DFT results

1. LiHTe [Ama2, No. 40]: DFT (PBEsol) theoretical band gap 1.92 eV
2. ordered In₀.₂Al₀.₈P₀.₈Sb₀.₂ [R3m, No. 160], ε = +3% along [112̄0], all other strain components zero: M08-HX theoretical band gap 2.79 eV
3. Ta2PtPd [Amm2], on the lattice of Zr2PtPd: hybrid DFT (HSE06) theoretical band gap 0.00 eV
4. BaZn2InSn [I-4m2]: hybrid DFT (HSE06) theoretical band gap 0.00 eV